Computed values

HSE03 gives ScYO3 [R3c] a calculated band gap Eg of 6.0 eV. In the lab, ScYO3 (phase not stated) shows a band gap of 5.8 eV (film, co-sputtered on Ge).
PBE0@PBE predicts that a sheet of WMoSe4 (on the lattice of WMoS4) has a calculated band gap Eg of 2.6 eV.
PET-OMat-S (machine-learned potential) gives CoCuRh4O8 [F-43m] (uniaxial [001] strain of -0.75%) a cell volume per atom of 11 Å³ per atom.
DFT (PBE) gives Ni2Ge (dinickel germanide) [Pnma] (strained +2.25% in shear between [010] and [001]) a strain energy Es of 0.626 meV/atom and a shearing stress (τ) of 0.792 GPa.